First-principles data

crystal; symmetry; method; formation energy per atom [eV per atom]
AcRhTe; No. 216; r2SCAN meta-GGA; -1.13